DFT results

Compound & Space group & System & Theory & Remark & Result \\
\hline
InYN2 & P-3m1 & under 2 GPa pressure & DFT (PBEsol) & - & mh* (harmonic average over directions) 0.432 m_0 \\
WTiN & Pmn21 & - & DFT-LDA & - & density of electronic states g(E) within roughly 0.2 eV on either side of the Fermi level 0.495 states/eV per atom \\
Fe5Co2 & Fmmm & +2.4% biaxial strain in the (001) plane & DFT (PBEsol) & - & lattice parameter a 2.856 Å; b-axis length 4.056 Å; lattice parameter c 27.24 Å; mass density 8.360 g/cm3; mean nearest-neighbour (NN) spacing 2.406 Å; minimum first-shell coordination distance d_min of Fe 2.401 Å \\
InB5N2Sb4 & P3m1 & - & WC & doubtful: it includes the strain energy of another functional's geometry & ΔEf 0.4 eV per atom \\